DFT results

| Formula | Space group | System | Functional | Remark | Result |
|---|---|---|---|---|---|
| Ru2CoAl3 | P4/nmm, No. 129 | point defect C_i^{×}, 24-atom supercell, elemental reference states | r2SCAN+rVV10 | doubtful | defect formation energy 1.61 eV |
| RbCl2 | I4/mmm, No. 139 | point defect F_Cl (6-fold site), substitution level 1/20 | r2SCAN+rVV10 | - | substitution energy -1.15 eV |